Computed values

Task: estimate the r2SCAN+rVV10 result for CsEr₅S₈ (space group C2/m).
Answer: ΔH_f -2.36 eV per atom

Task: estimate the r2SCAN+rVV10 result for rock-salt cerium phosphide.
Answer: K_0 66 GPa

Task: estimate the hybrid DFT (HSE06) result for A-site-ordered perovskite TmCu₃Mn₄O₁₂ (remark: 4f moments left out).
Answer: max. abs. magnetic moment per Mn atom (within atomic spheres) 2.89 μ_B and max. abs. magnetic moment per Cu atom (within atomic spheres) 0.72 μ_B

Q: What does r2SCAN+U give for MgMnF₆ (space group R-3)?
A: The electron effective mass is 6.00 m₀.

Q: What does hybrid DFT (HSE06) give for Na(O₂)F₂ (space group P-1)?
A: The computed direct gap E_g^dir is 2.00 eV.

Q: What does DFT (r2SCAN) give for CaHf₃N₄ (space group P6₃/mmc)?
A: The Re ε_r at 633 nm wavelength is -8.3 and the imaginary part of the dielectric constant at a wavelength of 633 nm is 3.6.

Task: estimate the DFT (r2SCAN) result for Sc₂NiAg (space group P4/mmm).
Answer: Im ε_inter at ħω = 3 eV 10 and Im ε_inter at ħω = 5 eV 7.9

Q: What does r2SCAN+rVV10 give for GaSnON (space group Pca2₁)?
A: The shear modulus is 28.8 GPa, the E-modulus is 71.3 GPa, the negative ratio of transverse to axial strain is 0.24, the theoretical density is 5.81 g cm⁻³, the incompressibility K is 36.4 GPa and the universal anisotropy index A^U is 4.7.

Q: What does r2SCAN+U give for Na₂CaUF₈ (space group I-4m2)?
A: The nearest-neighbour U–F distance is 2.29 Å, the nearest-neighbour Ca–F distance is 2.36 Å and the nearest-neighbour Na–F distance is 2.41 Å.

Task: estimate the DFT (r2SCAN) result for Ni₄Cu₉Al₁₁ (space group Cmmm).
Answer: perceptual lightness L* 84, CIELAB red-green coordinate a* 1, CIELAB b* -1 and chroma C* 1

Task: estimate the r2SCAN+U result for NaSmCoWO₆ (space group P2₁) (remark: 4f levels left out).
Answer: hull distance 0.0 meV per atom, theoretical density 7.24 g cm⁻³ and net magnetic moment excluding 4f moments 0.00 μB per formula unit

Task: estimate the DFT (r2SCAN) result for K₃Nb₈O₂₁ (space group P6₃/mcm).
Answer: plasma frequency 1.48 eV, rms band velocity at the Fermi level 2.50 ×10⁵ m/s, ρ_0 × λ 66.7 ×10⁻¹⁶ Ω m², ħω_p,min 1.33 eV, maximum plasma frequency 1.73 eV and product of resistivity and electron mean free path along the most favourable axis 63.7 ×10⁻¹⁶ Ω m²